DFT results

At the HSE06-D3(BJ)//r²SCAN+rVV10 level, a full inhibitor layer of isopropanol (bound by iPrOH + OH* → C3H7O* + H2O) on amorphous HfO2 with 6.7 OH per nm² (1.19 nm² cell, 5.0 molecules per nm²) (remark: r2SCAN+rVV10 missed its lab check on layers' densities and losses; one patch of a glass that a learned potential made; the full layer is unfavourable at 200 °C and 100 Pa) shows a mean reaction energy per molecule of -0.09 eV and a reaction energy of putting back the most weakly held molecule of 0.27 eV.
According to RPBE//r²SCAN+rVV10, a full inhibitor layer of FC6H4NH2 (bound by FC6H4NH2 → C6H5NF* + ½ H2) on clean Ru(0001) surface (1.57 nm² cell, 2.5 molecules per nm²) (remark: r2SCAN+rVV10 missed its lab check on layers' densities and losses) has a mean reaction energy per molecule of 0.12 eV and a reaction energy of putting back the most weakly held molecule of 0.64 eV.
At the rev-vdW-DF2//r²SCAN+rVV10 level, a full inhibitor layer of dichlorodimethylsilane (bound by SiMe2Cl2 + H* → SiC2H6Cl* + HCl) on a-SiO2 slab with 4.1 surface OH per nm² (1.45 nm² cell, 2.8 molecules per nm²) (remark: r2SCAN+rVV10 missed its lab check on layers' densities and losses; one patch of a glass that a learned potential made; the slab has a lower form; this layer may not form) shows a mean reaction energy per molecule of -0.28 eV and a reaction energy of putting back the most weakly held molecule of -0.20 eV.
According to ωB97M-V//r²SCAN+rVV10, a full inhibitor layer of 1,2-ethanedithiol (bound by ethanedithiol + OH* → C2H5S2* + H2O) on a-Al2O3 slab with 7.2 surface OH per nm² (1.11 nm² cell, 2.7 molecules per nm²) (remark: r2SCAN+rVV10 missed its lab check on layers' densities and losses; one patch of a glass that a learned potential made; the full layer is unfavourable at 200 °C and 100 Pa; the slab has a lower form) has a mean reaction energy per molecule of -0.16 eV and a reaction energy of putting back the most weakly held molecule of 0.14 eV.
According to optB88-vdW//r²SCAN+rVV10, a full inhibitor layer of trichloro(propyl)silane (bound by Si(nPr)Cl3 → SiC3H7Cl2* + Cl*) on clean Cu(111) surface (1.48 nm² cell, 2.0 molecules per nm²) (remark: r2SCAN+rVV10 missed its lab check on layers' densities and losses) has a mean reaction energy per molecule of -1.20 eV and a reaction energy of putting back the most weakly held molecule of -1.27 eV.